Computed values

compound; symmetry; functional; theoretical band gap [eV]
ZnFeIr2; #225; SOGGA; 0.0